Calculated properties

| formula | symmetry | case | theory | result |
|---|---|---|---|---|
| NbS₆SnV | R3 | - | HSE06+D3(BJ) | magnetization M 0.1 μ_B/atom |
| Cd₂PbSe₄Zn | P1 | - | PET-OMat-S (machine-learned potential) | shear modulus (VRH average) 12.41 GPa; Young's modulus (Voigt–Reuss–Hill average) 33.02 GPa; highest Gamma-point phonon wavenumber of the calculated cell 204.4 cm^-1; energy relative to the Pm ordering with 62% unlike pairs -1.337 meV per atom; isotropic Poisson ratio (VRH) 0.330; vL (polycrystal) 2.844 km/s |
| AlInSe₂ | I4̄2d | at 1 gigapascals | DFT-PBEsol | calculated energy gap 0.9 eV |
| C₃SiTi₈ | R3̄m | +2.4% biaxial strain parallel to (101̄0) | PET-OMat-S (machine-learned potential) | V/N 15 A^3/atom |